Calculated properties

- monoclinic HfO2 [P21/c], carbon incorporated on the oxygen sublattice complexed with niobium incorporated on the hafnium sublattice (C_O–Nb_Hf), charge -2, spin 1/2, on the O site with 4 Hf at a mean 2.20 Å, about C1 symmetry, nucleus: Hf with 6 O at 2.08 to 2.29 Å and 1 C at 2.17 Å, 3.88 Å from the atom with the most spin: PBEsol on HSE06 geometries spin density integrated over the atom's Voronoi cell 0.025 electrons